DFT results

Crystal; Theory; Interface energy per unit area [J/m2]
ScRe2–β-Ga2O3 (-201) interface; DFT (r2SCAN); -2.81
NiSi2–Si (110) interface, with interfacial F; DFT (r2SCAN); -0.13
PtGe2–Si (001) interface; DFT (r2SCAN); 0.45
TiIr–ZnO (000-1) interface; DFT (r2SCAN); -3.70
CoSi–Si (111) interface, with interfacial Be; DFT (r2SCAN); 1.43
NiSi2–Si (110) interface, with interfacial Sb; DFT (r2SCAN); 1.01
TiSi2–Si (001) interface, with interfacial Zr; DFT (r2SCAN); 1.19
ScNi5–ZnO (000-1) interface; DFT (r2SCAN); -1.28
TiRu–β-Ga2O3 (100) interface; DFT (r2SCAN); -3.14
Ti2AlC–InGaP2 (001) interface; DFT (r2SCAN); -0.33
HfAl3–3C-SiC (110) interface; DFT (r2SCAN); 2.30
V3Si–ZnS (110) interface; DFT (r2SCAN); 0.62
YAs on In2AsP(001); DFT (r2SCAN); 0.81
Tb–6H-SiC (0001) interface; DFT (r2SCAN); 0.93
LaTe–GaN (000-1) interface; DFT (r2SCAN); 1.20
Ti2Ga on Si(110); DFT (r2SCAN); 0.33